- P-3m1 La2O3(0001) on Fm-3m TiN(100): r²SCAN+rVV10 (remark: an idealized interface; this method failed its lab check) inverse interfacial capacitance density at fixed ionic positions -0.2 m²/F, interface contribution to EOT (frozen ions) -0.1 Å
- a-Ti0.6Sc0.4O1.8 on top of 4H-SiC: r²SCAN with hybrid band edges (remark: a learned potential made the glass; this method failed a lab check: barrier for electrons) barrier height for electrons going from 4H-SiC to Ti0.6Sc0.4O1.8 -0.23 eV
- LaInO3/BaSnO3 on PrScO3(001): a dielectric-dependent hybrid+SOC barrier height for holes going from LaInO3 to BaSnO3 0.858 eV, calculated band gap of LaInO3 4.899 eV, calculated band gap of BaSnO3 3.555 eV
- interface between crystalline Mo3TiN4 and a-HfSiO4, with 7 interfacial O atoms per nm²: r²SCAN with HSE06 band edges (remark: a learned potential made the glass; doubtful) p-type Schottky barrier height 2.89 eV
- amorphous AlBN2 on InGaAs2: DFT (r2SCAN) (remark: a learned potential made the glass; this method failed its lab check) density of the insulating layer 2.497 g/cc, insulator's high-frequency relative permittivity ε_∞ 3.812
- AgCuS (010)/Si (110): r²SCAN+rVV10 with HSE06 band edges barrier height for holes going from AgCuS to Si -0.29 eV, barrier height for electrons going from Si to AgCuS -0.27 eV
- film of SrNb4O6 (001) on HoNiSb (100): r²SCAN+rVV10 with HSE06 band edges (remark: this method failed a lab check: a barrier's change between two metals on one substrate; 4f levels left out) n-type Schottky barrier height 0.15 eV, p-type Schottky barrier height 0.27 eV
- Fe (110)/AlN (10−10) interface: r²SCAN+rVV10 with HSE06 band edges n-type Schottky barrier height 2.84 eV
- hexagonal CdSe (10-10) with a SrSn (010) overlayer: r²SCAN+rVV10 (remark: this method failed a lab check: work of separation) work of interfacial separation 0.88 J m-2
- KNbO3/LaAl0.25Sc0.75O3 on KNbO3(001): a dielectric-dependent hybrid+SOC barrier height for holes going from KNbO3 to LaAl0.25Sc0.75O3 0.102 eV, calculated band gap of KNbO3 2.889 eV, calculated band gap of LaAl0.25Sc0.75O3 6.278 eV
- BaAgP (10-10) with a PtCoO2 (11-20) overlayer: r²SCAN+rVV10 shortest distance across the interface 2.23 Å, interface dipole 1.23 eV
- Cr(110) on N-ended TaN(0001) (tungsten carbide structure): r²SCAN+rVV10 work of separation (WoS) 5.60 J m-2, adhesion energy W_ad (capped at twice the metal's surface energy) 5.60 J m-2, contact angle θ 38 deg, interface spacing 1.34 Å
- BaTi0.75Zr0.25O3/KNbO3 on KNbO3(001): a dielectric-dependent hybrid+SOC barrier height for holes going from BaTi0.75Zr0.25O3 to KNbO3 0.009 eV, calculated band gap of BaTi0.75Zr0.25O3 3.455 eV, calculated band gap of KNbO3 2.889 eV
- F-43m AlAs(100) on Pmna PdP2O6(010): r²SCAN+rVV10 shortest distance across the interface 1.76 Å
- a-P0.9Be0.1O2.35 on top of 3C-SiC: r²SCAN with hybrid band edges (remark: a learned potential made the glass; this method failed its lab check) barrier height for electrons going from 3C-SiC to P0.9Be0.1O2.35 3.694 eV, barrier height for holes going from 3C-SiC to P0.9Be0.1O2.35 3.468 eV
- NiSi(001)/Si(001) interface with interstitial O, 1.12×10¹⁴ atoms/cm²: hybrid DFT (HSE06) (remark: another sort of site lies lower; the contact is strongly strained; an idealized interface; the same calculation in r2SCAN failed its lab check) E_rel of an interstitial in bulk Si vs. the main interface site 0.92 eV, ΔE (interface interstitial minus main interface site) 0.00 eV, ΔE (main interface site → interstitial site in bulk NiSi) 3.09 eV